DFT results

LAK on r2SCAN geometries predicts that an In atom (neighbours O at 2.07, 2.14, 2.28 and 2.29 Å; nearest metal In at 2.98 Å; 1.96 Å from the defect) with the most spin in its sphere at an O vacancy (charge +1; the missing O was bonded to 3 In and 1 Ga; nearest metals In at 2.0 Å, In at 2.2 Å, In at 2.3 Å, Ga at 2.9 Å and Zn at 3.2 Å) in amorphous In-Ga-Zn oxide (In:Ga:Zn = 3:1:2) (remark: not checked against measurements; a learned potential made the glass; the isotropic part lacks core polarization; this form is never the stable one in HSE06) has an isotropic hyperfine parameter a for In-115 of 2553 MHz, a principal hyperfine parameter Aii of ¹¹⁵In (smallest in magnitude) of 2479 MHz, a ¹¹⁵In hyperfine coupling tensor principal component (intermediate in magnitude) of 2484 MHz and a principal value of A(¹¹⁵In) with the largest magnitude of 2697 MHz.
r2SCAN meta-GGA gives the Si–N complex (Si_Hf–N_i) in monoclinic hafnium oxide (P21/c) (charge -1, at a 4-fold site of O, C1 symmetry, local vibrational mode: the 2nd highest of 4) (remark: its lab check passed, but had no case like this) a harm. freq. of 912 cm-1, an ω_harm (defect ²⁸Si → ³⁰Si) of 904 cm-1 and a harmonic LVM frequency with one ¹⁶O located 1.65 Å from the defect Si replaced by ¹⁸O of 905 cm-1.
transition-state theory with Eckart tunneling on r2SCAN-D4//ωB97X-D3(BJ) gives H + RuF5 → HF + RuF4 (abstraction, gas phase) (remark: not checked against measurements; overstated, as the saddle lies below the reactants) a log10(k∞/cm³ molecule⁻¹ s⁻¹) at 100 °C of -8.7, a log10(k∞/cm³ molecule⁻¹ s⁻¹) at 200 °C of -8.6, a log10(k∞/cm³ molecule⁻¹ s⁻¹) at 300 °C of -8.6 and a log10(k∞/cm³ molecule⁻¹ s⁻¹) at 400 °C of -8.6.
scalar-relativistic r2SCAN predicts that a free pair of neutral technetium and thallium atoms (lowest electronic state found, positive when Tl carries the partial positive charge) has an electric dipole moment at an internuclear distance of 0.9 Å of -5.29 D, an electric dipole moment at an internuclear distance of 1 Å of -5.84 D, an electric dipole moment at an internuclear distance of 1.1 Å of -1.12 D, an electric dipole moment at an internuclear distance of 1.2 Å of -6.57 D, an electric dipole moment at an internuclear distance of 1.3 Å of -5.71 D and an electric dipole moment at an internuclear distance of 1.4 Å of -4.63 D.
HSE06 on r2SCAN geometries gives a Ga atom (bonded to 4 O; 3.71 Å from the defect) at interstitial H (charge -1; as H on metal; nearest metals In at 1.7 Å, Zn at 3.2 Å, Ga at 3.4 Å, Ga at 3.7 Å and Zn at 3.8 Å) in amorphous InGaZnO4 of low density (4.75 g/cm³) (remark: such values missed their lab check; a learned potential made the glass; usually not the lowest form at this charge) a gallium-71 quadrupolar coupling C_Q of 24.5 MHz.
r2SCAN+rVV10 predicts that the etch step (*Ge)3GeF + HF(g) + HF(g) → (*Ge)2GeF2 + *GeH + HF(g) (HF breaking the Ge-Ge back bond, with a second HF as the proton's relay) on H-terminated Ge(111) (one H per surface Ge atom) (1.25 nm² supercell) has a ν_imag(TS) (lower bound) of 614 cm-1.
r2SCAN ΔSCF on r2SCAN+rVV10 geometries predicts that a surface Ti atom (bonded to 5 N, and to C of the adsorbate; level with the adsorbate-free surface's top heavy atom) beside the adsorbed product of the step Ru(dmbd)(CO)3 → Ru(dmbd)(CO)2* + CO* (dmbd = 2,3-dimethylbutadiene) on bare TiN(100) (coverage 0.86 per nm²) (remark: its lab check passed, but had no case like this; the product may have lower forms) has a XPS chemical shift of Ti 2p3/2 from the substrate component of -0.03 eV, a Ti 2p3/2 core-level shift excluding final-state screening, relative to the same line of the substrate of 0.00 eV and a relaxation contribution to the Ti 2p3/2 chemical shift with respect to the substrate peak of -0.03 eV.
PBEsol (partly with r2SCAN force constants) + T-matrix and Boltzmann transport predicts that a B-for-Ga substitution (B_Ga) in hexagonal gallium nitride (uncharged defects, concentration 1×10^20 cm^-3) (remark: the same calculation in r2SCAN missed its lab check; from a small supercell, whose images affect the defect strongly) has an average inverse relaxation time for phonon-defect scattering at 1 THz (force-constant change ΔK only) of 0.020 ns⁻¹, an average inverse relaxation time for phonon-defect scattering at 1.5 THz (force-constant change ΔK only) of 0.10 ns⁻¹, an average inverse relaxation time for phonon-defect scattering at 2 THz (force-constant change ΔK only) of 0.36 ns⁻¹, an average inverse relaxation time for phonon-defect scattering at 3 THz (force-constant change ΔK only) of 2.2 ns⁻¹, an average inverse relaxation time for phonon-defect scattering at 4 THz (force-constant change ΔK only) of 11 ns⁻¹ and an average inverse relaxation time for phonon-defect scattering at 6 THz (force-constant change ΔK only) of 41 ns⁻¹.
transition-state theory on ωB97M-V//r2SCAN+rVV10 gives the reaction Ru(chd)(CO)2* + H2 → Ru(chd)(CO)(H2)* + CO (with the co-reactant's H-H bond parted) on amorphous Si3N4 with 4.3 NH2 and 4.3 NH per nm², carrying the product of Ru(chd)(CO)3 → Ru(chd)(CO)2* + CO (1.16 nm² cell, gas at 10 Pa) (remark: not checked against measurements; a lower path may exist; its edge-sharing tetrahedra may be unusually reactive; one patch of a glass that a learned potential made; the slab has a lower form; with estimated vibrations) a log10(r_net / s⁻¹) per site at 150 °C, competing reactions neglected of -13.6, a log10(r_net / s⁻¹) per site at 250 °C, competing reactions neglected of -10.3, a log10(r_net / s⁻¹) per site at 350 °C, competing reactions neglected of -8.0 and a log10(r_net / s⁻¹) per site at 450 °C, competing reactions neglected of -6.4.
r2SCAN+rVV10 predicts that the reaction Si-O + HF → Si-F + H-O of one molecule with one Si-O bond in amorphous SiO_x (x = 1.75) in a supercell of composition Si40O70 (single typical site: bond length 1.62 Å, Si under attack with 4 O neighbors, departing O with 2 Si neighbors and a bond angle of 135°) (remark: this method missed its lab check on reaction energies; the glass is a bond-switching model; the attacked bond doesn't fully break) has a reaction energy relative to the gas-phase molecule and the pristine glass (negative = exothermic) of 0.64 eV.
r2SCAN+rVV10 predicts that HfCp(NMe2)3 adsorbed on bare α-quartz SiO2(0001), closed by siloxane bridges (molecular adsorption, coverage 0.70 nm⁻²) (remark: not checked against measurements) has an adsorption energy E_ads (negative = exothermic) of -0.64 eV.
PBEsol on r2SCAN+rVV10 geometries gives a short-circuited metal-ferroelectric-metal capacitor of P4mm BaTiO3(001) with SrO-terminated SrRuO3(001) as the metal (17 cation-containing layers, TiO2 facing the electrodes, film at -2.2% equibiaxial strain, cubic SrRuO3 perovskite strained into registry with it, atomically abrupt, monodomain) (remark: the same calculation in HSE06 missed its lab check; sensitive to spin; a band edge is near the Fermi level in r2SCAN+rVV10, so carriers may spill into the film) an n-type Schottky barrier with polarisation pointing away from the interface of 1.06 eV, an electron injection barrier at the electrode to which the polarization points of -0.08 eV, a hole Schottky barrier height with polarization pointing away from the interface of 0.79 eV and an EF − EV at the interface that the polarisation points towards of 1.93 eV.